Calculated properties

Within the study of a defect (r2SCAN+rVV10, against HSE06's band edges), the iron interstitial (Fe(i)) in Ga4SbAs3 (P-43m, cubic) is found to have a defect formation energy E_f (E_F at midgap, most favorable chemical potentials) of 2.18 eV and an interstitial E_f at E_F = E_g/2 (elemental chemical potential) of 2.13 eV.
Within the study of a defect (r2SCAN, against HSE06's band edges), the zinc interstitial (Zn(i)) in Ag3AsS4 (Pmn21, orthorhombic) is found to have a defect formation energy E_f (E_F at midgap, most favorable chemical potentials) of 2.02 eV and an interstitial E_f at E_F = E_g/2 (elemental chemical potential) of 0.08 eV.
The lithium interstitial (Li(i)) in Ca3MgO4 (Cmmm, orthorhombic) was studied in the study of a defect (r2SCAN, against HSE06's band edges), where its defect formation energy E_f (E_F at midgap, most favorable chemical potentials) equals 0.07 eV and its interstitial E_f at E_F = E_g/2 (elemental chemical potential) equals 0.03 eV.
Within the study of a defect (r2SCAN+rVV10, against HSE06's band edges), a phosphorus-for-sulfur substitution (P(S)) in AsS2 (P21, monoclinic) is found to have a defect formation energy E_f (E_F at midgap, most favorable chemical potentials) of 1.63 eV.
Within the study of a defect (r2SCAN, against HSE06's band edges), Ni on Ge's site in BaGe4O9 (P321) is found to have a defect formation energy E_f (E_F at midgap, most favorable chemical potentials) of 1.04 eV.
A tin-for-boron substitution (Sn(B)) in NaB3 (P4/mbm, tetragonal) was studied in the study of a defect (r2SCAN, against HSE06's band edges), where its defect formation energy E_f (E_F at midgap, most favorable chemical potentials) equals 5.11 eV and its defect formation energy at mid-gap on the lowest-energy site under the most favorable growth conditions equals 5.11 eV.
Within the study of a defect (r2SCAN+rVV10, against HSE06's band edges), interstitial Mg in monoclinic GeP (C2/m) is found to have a defect formation energy E_f (E_F at midgap, most favorable chemical potentials) of 2.24 eV and an interstitial E_f at E_F = E_g/2 (elemental chemical potential) of 0.42 eV.
A substitutional tantalum atom (Ta(Si)) in open-framework Si (Si24) was studied in the study of a defect (r2SCAN, against HSE06's band edges), where its defect formation energy E_f (E_F at midgap, most favorable chemical potentials) equals 4.55 eV and its defect formation energy at mid-gap on the lowest-energy site under the most favorable growth conditions equals 4.55 eV.
An antimony-for-molybdenum substitution (Sb(Mo)) in orthorhombic Y2Mo3O12 (Pbcn, orthorhombic) was studied in the study of a defect (r2SCAN, against HSE06's band edges, with one trapped carrier's self-interaction removed), where its defect formation energy E_f (E_F at midgap, most favorable chemical potentials) equals 2.59 eV.
An antimony-for-silicon substitution (Sb(Si)) in tetragonal SiS2 (I-42d, tetragonal) was studied in the study of a defect (r2SCAN, against HSE06's band edges), where its defect formation energy E_f (E_F at midgap, most favorable chemical potentials) equals 1.27 eV.
Within the study of a defect (r2SCAN, against HSE06's band edges, with one trapped carrier's self-interaction removed), a lithium-for-zinc substitution (Li(Zn)) in MgZn3S4 (P-43m, cubic) is found to have a defect formation energy E_f (E_F at midgap, most favorable chemical potentials) of -0.03 eV.
Sb on Te's site in MgHgTe2 (R3m) was studied in the study of a defect (r2SCAN+rVV10, against HSE06's band edges), where its defect formation energy E_f (E_F at midgap, most favorable chemical potentials) equals 0.92 eV.
The fluorine interstitial (F(i)) in Ca6Ge2O (P21/c, monoclinic) was studied in the study of a defect (r2SCAN, against HSE06's band edges), where its defect formation energy E_f (E_F at midgap, most favorable chemical potentials) equals 0.15 eV and its interstitial E_f at E_F = E_g/2 (elemental chemical potential) equals -6.21 eV.
An indium-for-tin substitution (In(Sn)) in SnO (Pmn21, orthorhombic) was studied in the study of a defect (r2SCAN+rVV10, against HSE06's band edges, with one trapped carrier's self-interaction removed), where its defect formation energy E_f (E_F at midgap, most favorable chemical potentials) equals 0.92 eV.
Within the study of a defect (r2SCAN+rVV10, against HSE06's band edges), the zinc interstitial (Zn(i)) in MgBeSn2As4 (I-4, tetragonal) is found to have a defect formation energy E_f (E_F at midgap, most favorable chemical potentials) of 2.17 eV and an interstitial E_f at E_F = E_g/2 (elemental chemical potential) of 1.64 eV.
Within the study of a defect (r2SCAN, against HSE06's band edges), a nitrogen-for-oxygen substitution (N(O)) in MgZnO2 (P3m1, trigonal) is found to have a defect formation energy E_f (E_F at midgap, most favorable chemical potentials) of 2.61 eV.
The cobalt interstitial (Co(i)) in ScSe2 (C2/m, monoclinic) was studied in the study of a defect (r2SCAN, against HSE06's band edges), where its defect formation energy E_f (E_F at midgap, most favorable chemical potentials) equals 1.00 eV and its interstitial E_f at E_F = E_g/2 (elemental chemical potential) equals -0.01 eV.
Within the study of a defect (r2SCAN, against HSE06's band edges, with one trapped carrier's self-interaction removed), a copper-for-aluminum substitution (Cu(Al)) in GaAlAsP (R3m, rhombohedral) is found to have a defect formation energy E_f (E_F at midgap, most favorable chemical potentials) of 1.00 eV.
Sc on Cu's site in Cu3PSe2S2 (Pmn21) was studied in the study of a defect (r2SCAN, against HSE06's band edges), where its defect formation energy E_f (E_F at midgap, most favorable chemical potentials) equals 2.68 eV and its defect formation energy at mid-gap on the lowest-energy site under the most favorable growth conditions equals 2.68 eV.
Within the study of a defect (r2SCAN+rVV10, against HSE06's band edges), the nitrogen interstitial (N(i)) in Ag2SnSe3 (Cc, monoclinic) is found to have a defect formation energy E_f (E_F at midgap, most favorable chemical potentials) of 3.71 eV and an interstitial E_f at E_F = E_g/2 (elemental chemical potential) of 2.68 eV.
Within the study of a defect (r2SCAN+rVV10, against HSE06's band edges), interstitial Li in InSiAs (Imm2) is found to have a defect formation energy E_f (E_F at midgap, most favorable chemical potentials) of 0.58 eV and an interstitial E_f at E_F = E_g/2 (elemental chemical potential) of -0.34 eV.
The copper interstitial (Cu(i)) in Zr3TiO8 (I-42m, tetragonal) was studied in the study of a defect (r2SCAN, against HSE06's band edges, with one trapped carrier's self-interaction removed), where its defect formation energy E_f (E_F at midgap, most favorable chemical potentials) equals 2.48 eV and its Cu_i formation energy (E_F at midgap, elemental Cu reference) equals 2.48 eV.
The magnesium interstitial (Mg(i)) in In4AsP3 (P-43m, cubic) was studied in the study of a defect (r2SCAN+rVV10, against HSE06's band edges), where its defect formation energy E_f (E_F at midgap, most favorable chemical potentials) equals 0.86 eV and its interstitial E_f at E_F = E_g/2 (elemental chemical potential) equals -0.03 eV.
A sodium-for-cadmium substitution (Na(Cd)) in Mg2Cd3Se5 (I-4m2, tetragonal) was studied in the study of a defect (r2SCAN+rVV10, against HSE06's band edges, with one trapped carrier's self-interaction removed), where its defect formation energy E_f (E_F at midgap, most favorable chemical potentials) equals 0.66 eV.